Calculated properties

| Formula | Symmetry | System | Method | Remark | m_h* (harmonic average over directions) [m_0] |
|---|---|---|---|---|---|
| hexagonal WMoTe₄ | #187 | - | rVV10 | doubtful | 1.373 |
| trigonal CsNaI₂ | #164 | - | DFT-PBEsol | - | 0.852 |
| Zn5S2Te3 | R3m | -1.5% uniaxial strain along [1-100] | DFT-PBEsol | doubtful: the gap is so narrow that the bands may be inverted | 0.183 |
| trigonal La₃ScO₆ | #156 | - | DFT (r2SCAN) | doubtful | 4.307 |
| In3Ga2Al3N8 | Pm | - | DFT (LDA) | - | 0.456 |
| spinel CdIn₂O₄ | #227 | - | optB88-vdW | doubtful | 3.443 |
| trigonal SiSn | #156 | - | DFT (LDA) | - | 0.141 |
| tetragonal Ca₂TiSnO₆ | #123 | - | DFT-PBEsol | - | 1.165 |